DFT results

Within r²SCAN, zincblende Zn0.67Mg0.33O with 8.33% Sr cation substitution (0 GPa, Zn28Mg16Sr4O48 quasirandom supercell, single configuration) (remark: not checked against measurements) is found to have a lattice constant a of 4.626 Å.
A C atom (bonded to 3 H and C) of gaseous ethylmethylamine (HNEtMe) (single molecule in vacuum) was studied in r²SCAN on r²SCAN+rVV10 geometries, where its Bader charge of C (ground state) equals 0.05 e and its Bader charge of C (with the core hole, counting its charge) equals -1.08 e.